DFT results

Task: estimate the HSE06+BSE result for GeF$_{4}$ (germanium tetrafluoride) (I$\bar{4}$3m) (at 1 GPa).
Answer: binding energy of the lowest direct exciton 3.346 eV, energy of the lowest bright exciton 5.640 eV, onset of strong absorption (10 per μm) 5.428 eV, reflectance at 589 nm 3.442 % and refractive index at 589 nm 1.456